Simulation summary

Crystal	Symmetry	System	Functional	Remark	Result
monoclinic InGaAl2N4	Cm, no. 8	-	PBEsol	-	wavenumber of the lowest-lying optical phonon at the Brillouin zone centre (negative if imaginary) 114.0 1/cm; ε∞ (isotropic average) 5.733; long-wavelength index of refraction (isotropic average) 2.394
cubic ScIrFeGa	F-43m, no. 216	-	HSE06	doubtful: the run may have ended in a false, metastable or unconverged electronic or spin state	wavenumber of the lowest-lying optical phonon at the Brillouin zone centre (negative if imaginary) -155.7 1/cm
trigonal CaMg5As4	P-3m1, no. 164	(10-10) biaxial strain, ε = -4.5%	PBEsol	-	wavenumber of the lowest-lying optical phonon at the Brillouin zone centre (negative if imaginary) 72.87 1/cm
rhombohedral Ga7P5As2	R3m, no. 160	-	PBEsol	-	wavenumber of the lowest-lying optical phonon at the Brillouin zone centre (negative if imaginary) 40.35 1/cm